Calculated properties

ZrTiNb2N4 (P3m1) / PBEsol / lowest optical phonon at the zone centre (negative if imaginary) 108.5 cm⁻¹